Computed values

VO2(M1) in P21/c by HSE06 hybrid DFT → calculated lowest direct bandgap 1.55 eV
ordered In0.5Ga0.5O in #46, temperature: 300, grain: 20 by HSE06 hybrid DFT → κL along c at 300 K (HSE06, phonon BTE) 1.37 W/m-K
MgSr2Ge2O7 melilite(102) by r2SCAN meta-GGA → surface energy σ 1.07 J m⁻²
RhSbSe in P213 by PBEsol, with HSE06's band energies → thermopower magnitude at a hole density of 10¹⁸ cm⁻³ from the same model 460 μV/K, valence-band DOS mass m*_DOS based on HSE06 band energies 1.24 m₀
Tm2SrO4 in #62 by r2SCAN meta-GGA → density 8.31 g cm⁻³, E_compound − E_competing phases -20 meV atom⁻¹
lacunar spinel Mo4AlS8 in #216 by DFT (PBEsol) → ΔHf -0.93 eV atom⁻¹
Ac4Ir2I in R-3m by r2SCAN+D4 → density 9.32 g cm⁻³, E_compound − E_competing phases 11 meV atom⁻¹, density of states at the Fermi level 0.56 per eV per atom
InSrAs in #62 by r2SCAN+rVV10 → ΔHf -0.95 eV atom⁻¹
GdHI2 in #194 by HSE06 hybrid DFT (remark: without spin-orbit coupling) → min[E_CB2(k) − E_CB1(k)] for k near the CBM (HSE06, up to 5 eV) 0.00 eV, mean conduction-band effective mass parallel to the layers from HSE06 1.65 m₀
chalcopyrite cadmium tin phosphide by HSE06, on the structure from r2SCAN → optical dielectric constant ε∞ calculated with HSE06 9.74; vs experimental value: electronic permittivity 10 (chalcopyrite)
grossular garnet Al2Ca3Si3O12 by r2SCAN0 → ΔHf -3.37 eV atom⁻¹; vs experimental value: formation enthalpy -6632.8 kJ/mol, or -3.4372 eV/atom (grossular, 298 K, calorimetry)
TcMoHf in #63 by r2SCAN+rVV10 → mean atomic volume 17.2 A^3/atom
TlHgAc in #186 by DFT (PBEsol) → bulk modulus K 55 GPa
HgRb2AsI6(311) in #225 by r2SCAN+rVV10 → surface energy σ 0.17 J m⁻²
CuBS2 in #122 by derived from AMSET without the carriers' screening of phonons (r2SCAN's bands fitted to HSE06's, with spin-orbit coupling), and from the phonons' Boltzmann equation (r2SCAN) → ZT_max (n-type, T = 900 K, κph scaled from 300 K) 0.388
CdCa3O4 in #65 by r2SCANh → calculated E_gap 4.14 eV